Crystal & System & Functional & Remark & Energy of mixing from CdI2 and MgI2 as such sheets [meV/atom] \\
\hline
Cd$_3$I$_8$Mg & ultrathin sheet & revTPSS & doubtful: it includes the strain energy of another functional's geometry & 1.555 \\